Relaxed structures from a DFT study of N on O's site next to Si on La's site in La2O3 (P-3m1); on the O site with 4 La at a mean 2.39 Å

They can include metastable forms, forms that only their symmetry keeps from distorting, and reference structures, such as a clean host or a free molecule. Many lattices were held, and may come from another functional. Learned potentials proposed many of the starting structures, and made any amorphous part.

A supercell with the defect (47 La, 1 N, 71 O and 1 Si atoms, charge +3, net moment 1 μB), relaxed in HSE06:
120
Lattice="0 13.6321 0 11.8057 -6.816 0 0 -6.816 -12.254" pbc="T T T"
O 7.874 0.008 -12.234
O 1.543 3.318 -12.175
O 6.299 -10.319 -12.06
La 5.977 -8.123 -10.768
La 7.782 -4.562 -10.752
La 0.033 -4.525 -10.752
La 3.922 -4.444 -10.754
La 1.927 -1.057 -10.754
La 5.96 -1.085 -10.753
La 3.981 2.277 -10.792
La 1.895 5.553 -10.757
La 9.834 -7.949 -10.722
La 11.749 -4.547 -10.714
La 9.811 -1.136 -10.698
La 7.929 2.272 -10.687
O 5.799 -5.783 -10.236
O 2.019 -5.749 -10.212
O 3.928 -2.204 -10.201
O 9.726 -5.69 -10.098
O 7.88 -2.289 -10.094
O 0.005 -2.249 -10.117
O 5.922 1.134 -10.062
O 9.945 1.101 -10.063
O 1.979 1.164 -10.097
O 3.923 4.532 -10.149
O 7.934 -9.073 -9.972
O 11.734 -2.252 -9.999
O 3.937 -4.498 -8.39
O 3.955 2.274 -8.355
O 9.849 -7.92 -8.26
O 7.756 -4.55 -8.326
O 11.755 -4.55 -8.253
O 0.071 -4.525 -8.348
O 1.965 -1.104 -8.304
O 5.92 -1.135 -8.339
O 1.965 5.625 -8.292
O 5.894 5.612 -8.296
O 9.814 -1.112 -8.21
O 7.94 2.27 -8.183
La 11.793 -9.078 -7.692
La 5.848 -5.763 -7.724
La 7.863 -2.278 -7.655
La 3.948 -2.238 -7.736
La 1.971 1.2 -7.704
La 5.917 1.153 -7.655
La 3.928 4.48 -7.656
La 1.992 7.901 -7.719
La 9.759 -5.651 -7.646
La 11.787 -2.28 -7.606
La 9.933 1.161 -7.628
La 7.89 4.563 -7.592
O 7.756 -6.762 -6.131
O 9.758 -3.436 -6.13
O 2.072 -3.342 -6.094
O 0.052 -0.034 -6.073
O 3.958 -0.037 -6.106
O 2.024 3.283 -6.119
O 5.832 3.312 -6.075
O 10.021 3.473 -6.08
O 0.128 6.931 -6.122
O 3.922 6.977 -6.13
O 5.738 -3.287 -6.048
O 7.741 -0.062 -6.035
La 1.926 -1.077 -4.907
La 3.931 -4.494 -4.749
La 5.94 -1.13 -4.721
La 9.907 -7.982 -4.574
La 7.862 -4.561 -4.598
La 9.8 -1.146 -4.599
La 0.01 2.262 -4.614
La 3.93 2.265 -4.562
La 7.834 2.251 -4.609
La 5.905 5.734 -4.563
La 1.973 5.774 -4.556
La 0.034 9.127 -4.593
O 9.847 -5.699 -3.985
O 9.828 1.14 -4.008
O 7.861 4.542 -3.995
O 0.024 4.57 -4.012
O 7.842 -2.268 -3.931
O 5.901 1.061 -3.85
O 3.923 4.565 -3.931
O 5.797 8.026 -3.868
O 0.174 -2.173 -3.814
O 1.95 1.023 -3.839
O 2.09 8.056 -3.833
O 3.768 -2.14 -3.729
O 7.908 -4.59 -2.212
O 11.784 -4.505 -2.198
Si 4.231 -2.275 -2.157
O 9.847 -1.137 -2.195
O 11.765 2.246 -2.227
O 7.848 2.252 -2.182
O 9.816 5.659 -2.187
O 5.669 -1.502 -2.096
O 3.942 2.268 -2.089
O 5.909 5.724 -2.14
O 1.966 5.753 -2.133
O 4.088 9.769 -1.834
La 9.839 1.123 -1.553
La 9.845 -5.71 -1.538
La 7.915 -2.346 -1.479
La 5.947 1.133 -1.516
La 1.886 1.243 -1.481
La 7.865 4.543 -1.533
La 0.004 4.585 -1.538
La 3.935 4.587 -1.528
La 5.937 8.031 -1.462
La 11.734 4.475 -1.419
La 1.947 8.073 -1.446
N 3.142 -1.147 -1.238
O 3.781 -0.335 -0.355
O 0.091 -0.079 -0.161
O 7.769 -0.104 -0.109
O 1.934 3.356 -0.067
O 9.881 3.446 -0.082
O 3.945 7.037 -0.102
O 9.829 -3.394 -0.005
O 5.935 3.339 -0.026
O 0.019 6.869 -0.007
